Computed values

Calculations on P substituting for Sb (PSb) (site 1 of 2) in FrRbSb3 (space group Fmmm, no. 69) (substitution level 1/18) with HISS yield a theoretical widest gap near the Fermi level of 0.536 eV and a theoretical gap between filled and empty levels of 0.536 eV.

With HSE, we obtain for N substituting for O (NO) (site 2 of 3) in BaCaHf2O6 (space group Imm2, no. 44) (substitution level 1/18) a theoretical widest gap near the Fermi level of 2.430 eV, a theoretical gap between filled and empty levels of 2.164 eV, a net spin moment of the cell of 1 μB and a largest spin moment on one atom of 0.715 μB.

With r²SCAN+SOC, we obtain for Pb substituting for In (site 2 of 2) in YSc3In2N6 (space group Pm) (1 in 4) a theoretical widest gap near the Fermi level of 1.218 eV and a theoretical gap between filled and empty levels of 0.000 eV.

Calculations on a neutral F interstitial in Ba2H3I (space group P-3m1) (24-atom cell) with r²SCAN0 (remark: doubtful) yield a theoretical widest gap near the Fermi level of 2.465 eV.

Calculations on Al6As5Sb (space group R3) with r²SCAN yield a theoretical widest gap near the Fermi level of 1.890 eV and a theoretical gap between filled and empty levels of 1.890 eV.

With BEEF-vdW, we obtain for Si substituting for N (SiN) in CKNO (space group R3m, no. 160) (substitution level 1/16) a theoretical widest gap near the Fermi level of 1.979 eV and a theoretical gap between filled and empty levels of 0.000 eV.

Calculations on a neutral S-on-Te antisite (site 2 of 5) in WMo3S3Te5 (space group Pm) (24-atom cell) with HSE yield a theoretical widest gap near the Fermi level of 0.900 eV and a theoretical gap between filled and empty levels of 0.900 eV.

With HSE, we obtain for a neutral vacancy on the N sublattice (VN) (site 4 of 8) in InN8Sc4Y3 (space group R3m, no. 160) (periodic cell with 48 atoms) a theoretical widest gap near the Fermi level of 0.903 eV and a theoretical gap between filled and empty levels of 0.000 eV.

Calculations on a neutral vacancy on the H sublattice (VH) in H4IN (space group P4/nmm, no. 129) (periodic cell with 48 atoms) with r²SCAN+D3(BJ) yield a theoretical widest gap near the Fermi level of 3.204 eV and a theoretical gap between filled and empty levels of 0.906 eV.

With HISS, we obtain for a neutral Cl vacancy in RbLi2InCl6 (space group R-3) (30-atom cell) a theoretical widest gap near the Fermi level of 3.015 eV, a theoretical gap between filled and empty levels of 1.787 eV, a net spin moment of the cell of 1 μB and a largest spin moment on one atom of 0.320 μB.

With GGA-PBEsol, we obtain for a neutral vacancy on the Ti sublattice (VTi) in Ba3O9Ti2Zr (space group P-3m1, no. 164) (periodic cell with 30 atoms) a theoretical widest gap near the Fermi level of 2.051 eV and a theoretical gap between filled and empty levels of 0.000 eV.

With GGA-PBEsol, we obtain for CdHgZn2Te4 (space group Pmm2) a theoretical widest gap near the Fermi level of 0.438 eV and a theoretical gap between filled and empty levels of 0.438 eV.

With r²SCAN+D3(BJ), we obtain for As substituting for Se (AsSe) (next to 1 Mo and 2 Re) in a sheet of MoReSe6Ta (substitution level 1/18) a theoretical widest gap near the Fermi level of 0.842 eV and a theoretical gap between filled and empty levels of 0.262 eV.

Calculations on CdHgSTe (space group I212121) with r²SCAN yield a theoretical widest gap near the Fermi level of 0.222 eV and a theoretical gap between filled and empty levels of 0.222 eV.

With r²SCAN, we obtain for a neutral vacancy on the Zn sublattice (VZn) (site 1 of 2) in MgTe3Zn2 (space group Cmc2_1, no. 36) (periodic cell with 24 atoms) (remark: doubtful: the moment doesn't fit the electron count, so bands are partly filled on this k-mesh) a theoretical widest gap near the Fermi level of 1.801 eV and a theoretical gap between filled and empty levels of 0.000 eV.

With r²SCAN+D3(BJ)-ATM, we obtain for La substituting for Ba (12-fold site) in Ba3Mg2Cu2Sb4 (space group P-3m1) (1 in 12) a theoretical widest gap near the Fermi level of 0.221 eV and a theoretical gap between filled and empty levels of 0.000 eV.